SH/H-terminated Ge(100)-(2×1), one SH and one H per dimer, with the SH groups all on one side of the row, etch step (*Ge)2(*GeH)Ge(SH) + HF(g) + H2O(g) → (*Ge)2GeF(SH) + *GeH2 + H2O(g) (HF breaking the Ge-Ge dimer bond, with H2O as the proton's relay), Ge site with initial Ge–S 2.26 Å and Ge–Ge 2.45/2.46/2.50 Å, 1.28 nm² cell; transition-state theory on HSE06-D3(BJ)//r²SCAN+rVV10 (remark: r2SCAN+rVV10 missed its lab check on barriers); lg(k/s⁻¹) at 25 °C, reactant already adsorbed: -15.4; lg(k/s⁻¹) at 250 °C, reactant already adsorbed: -3.9; lg(k/s⁻¹) at 600 °C, reactant already adsorbed: 2.2